Calculated properties

Formula	Space group	System	Method	Remark	Result	experiment
Ca6GeO2Si	Fm-3m, No. 225	-	r2SCAN+rVV10	doubtful: the cell and its end members may not have kept one structure	ΔH_mix relative to Ca3GeO (Pm-3m) and Ca3SiO (Pm-3m) 0.006 meV atom⁻¹	-
C4HfNb2Ta	Cmmm, No. 65	-	MS0	-	formation energy per atom -0.63 eV atom⁻¹	-
Hf3Pt4V	I4mm, No. 107	-	DFT-PBEsol	doubtful: the cell and its end members may not have kept one structure	ΔH_mix relative to HfPt (P4/nmm) and VPt (P4/nmm) 35.86 meV atom⁻¹	-
BrF3PdRbTl	Pm, No. 6	+2% (001) biaxial strain	DFT (r2SCAN)	-	calculated min. direct gap 1.722 eV	-
Ge3S2Se	P4/mmm	-	DFT (r2SCAN)	-	mass per unit volume 4.867 g cm⁻³; mean NN distance 2.705 Å; unit-cell parameter a 3.875 Å; lattice parameter c 16.41 Å; ⟨dNN⟩ (Ge site, 6-fold coordination) 2.738 Å	-
CoNbSi2Ti	I-4m2, No. 119	at 2.5 gigapascals	DFT (r2SCAN)	-	(V − V0)/V0 -1.605 %	-
AlNaS2	R3m, No. 160	-	HSE06+BSE	-	lowest direct exciton binding energy 0.439 eV; index of refraction at 589 nm (excitons included) 2.456	-
ClI2Li3	Imm2, No. 44	+0.75% (001) biaxial strain	HSE12s	-	calculated electronic band gap 5.22 eV	-
HfSSe3Sn	P3m1, No. 156	at 1.5 gigapascals	r2SCAN+rVV10	without LO-TO splitting	highest-frequency Γ mode without LO–TO splitting 305 cm⁻¹	-
As4In5Sb	I-4m2, No. 119	uniaxial ε_[001] = +2.4%, ε⊥ = 0	DFT (r2SCAN)	-	lowest zone-center optical phonon frequency (negative if imaginary) 38.60 cm⁻¹	-
CSc8Si5	I-4, No. 82	-	hybrid DFT (HSE06)	-	formation energy per atom -0.71 eV atom⁻¹	-
CdCu4O6Sr	Pmm2, No. 25	-	rMS-RPBEl	-	DOS near EF (about ±0.4 eV) 0.291 states/eV per atom	-
NbSnZr	I4/mmm, No. 139	+3% biaxial (110) strain at constant perpendicular cell length	hybrid DFT (HSE06)	-	lowest zone-center optical phonon frequency (negative if imaginary) 85.12 cm⁻¹	-
Sc2NO	R-3m	-	RPA@r2SCAN	-	formation energy per atom -2.67 eV atom⁻¹	-
CaMgO2	R3m, No. 160	at 4 gigapascals	CAM-B3LYP	-	calculated min. direct gap 8.169 eV	-
CdAsS2Br	C2/m	-	EV93	-	calculated electronic band gap 1.27 eV	-
MgMnPt2	Pmmm	at 4.5 GPa	HSE12	-	magnetization M 0.00 Bohr magnetons per atom	-
As2GaIn3NSb	Cm, No. 8	-	hybrid DFT (HSE06)	-	DOS near EF (about ±0.4 eV) 0.140 states/eV per atom	-
In2MgO4	Imma, No. 74	-	DFT-PBEsol	-	atomic volume 12.5 Å^3/atom	-
Ba2LiNTe	P4/mmm, No. 123	-	optB86b-vdW	-	DOS near EF (about ±0.2 eV) 0.219 states/eV per atom	-
O2SSm2	P-3m1, No. 164	-	HSE06+SOC	-	largest local magnetic moment (spin contribution) 4.846 μB; maximum absolute site-resolved orbital moment m_orb 2.203 μB	-
hexagonal GaInO3	P63/mmc, No. 194	-	DD-r2SCANH	-	calculated min. direct gap 4.582 eV	GaInO3 (β-Ga2O3 type, C2/m): band gap 3.3 eV (approximate)
Ge2PTi3Zr3	P-62m, No. 189	-	LDA (VWN)	-	calculated electronic band gap 0.00 eV	-
CsInNbTe4Tl	I222, No. 23	-	DFT (r2SCAN)	-	unit-cell parameter a 8.250 Å; cell parameter along the b axis 8.405 Å; lattice parameter c 9.238 Å; mass per unit volume 5.472 g cm⁻³; mean NN distance 2.962 Å	-